DFT results

When In3B2As5 (Imm2, no. 44) is calculated with PET-OMat-S+D3(BJ) (machine-learned potential), the lowest optical phonon at the zone centre (negative if imaginary) is 34.16 cm⁻¹.
When Cu2GaFeTe4 (I-4, no. 82) is calculated with mBEEF, the net magnetic moment is 0.42 μB/atom.
When SnGeS4 (I-4, no. 82) (+4.5% equibiaxial strain in (100)) is calculated with PBEsol, the lowest optical phonon at the zone centre (negative if imaginary) is 63.54 cm⁻¹.
When TiAuAl (P-6m2, no. 187) is calculated with LDA, the formation energy is -0.52 eV/atom.
When BaCa2SrNb2O9 (P-3m1) is calculated with PBEsol, the formation energy is -2.90 eV/atom.
We ran optB86b-vdW on AlVPd2 (P4/mmm, no. 123) (remark: doubtful: it includes the strain energy of another functional's geometry) and found that its formation energy is -0.50 eV/atom.
We ran mBEEF on ZnAlInTiO6 (R3, no. 146) and found that its formation energy is -2.52 eV/atom.
We ran r²SCAN on LiLa2AuO2Te2 (P-4m2, no. 115) and found that its lowest optical phonon at the zone centre (negative if imaginary) is 31.62 cm⁻¹, its mean electronic relative permittivity is 7.639 and its long-wavelength refractive index (mean over directions) is 2.764.
When HfSn2S5Se (Cm, no. 8) ([001] axis strained uniaxially by -4.5%) is calculated with PET-MAD-S 1.6+D3(BJ) (machine-learned potential), the energy relative to the unstrained cell is 6.101 meV/atom and the uniaxial stress, positive in tension is -2.040 GPa.
When Ti3S (R-3c, no. 167) is calculated with PBEsol+U, the calculated band gap is 0.00 eV. As measured, Ti3S (phase not stated) has a band gap of 0 eV (metallic, no gap).
When Tl2SiCl6 (Fm-3m) is calculated with PET-OMat-S (machine-learned potential), the shear modulus (Hill average) is 5.83 GPa, the Young's modulus (Hill average) is 15.31 GPa, the elastic constant C11 is 19.61 GPa, the elastic constant C12 is 10.74 GPa, the elastic constant C44 is 6.99 GPa and the Poisson's ratio (Hill average) is 0.314.
We ran PBEsol on BaRhGa3 (I4mm) and found that its bulk modulus is 68 GPa.
We ran rMGGAC on InSiCN (P3m1, no. 156) and found that its hole mass (harmonic mean over directions) is 0.575 m_e.
We ran LDA+U on Mg4ZnS3Se2 (R3m, no. 160) (-1% equibiaxial strain in (0001)) and found that its volume is 22.1 Å³/atom.
When HfGe3O8 (P2/m, no. 10) (lattice fixed to that of HfTi3O8) is calculated with HSE06, the calculated band gap is 2.68 eV.
We ran PET-OMAD-S (machine-learned potential) on Ba6NaCd2In3 (Immm, no. 71) and found that its volume is 37.5 Å³/atom.
We ran GW (G0W0 from r2SCAN) on RbNbO3 (R3m, no. 160) and found that its calculated band gap is 4.12 eV.
We ran PBEsol on GaAl7N8 (Cmmm, no. 65) (-2% equibiaxial strain in (001)) and found that its energy relative to the unstrained cell is 14.77 meV/atom and its mean in-plane stress, positive in tension is -14.31 GPa.
We ran HSE06 on HfZrB4 (Pmma, no. 51) (periodic 2/2 multilayer) and found that its density of states within about 0.4 eV of the Fermi level is 0.082 states/eV per atom.
When ZrCoNiZn (F-43m, no. 216) (+1% strain along [111], no Poisson relaxation) is calculated with PBEsol (remark: without LO-TO splitting), the highest zone-center phonon frequency is 230 cm-1.
When CdZn4SeTe4 (Imm2) is calculated with MACE-MPA-0 (machine-learned potential), the volume is 29.8 Å³/atom.
When Sn2Pb2SSe2Te (Pmm2, no. 25) is calculated with PBEsol, the volume is 28.6 Å³/atom.
When NiAs-type ScTe (P6_3/mmc, no. 194) ([11-20] axis strained uniaxially by -1.5%) is calculated with optB86b-vdW, the density of states within about 0.2 eV of the Fermi level is 0.849 states/eV per atom and the mean Fermi velocity is 2.878 10⁵ m/s.
We ran HSE06 on Li3BiS4 (I-42m) and found that its calculated band gap is 2.11 eV.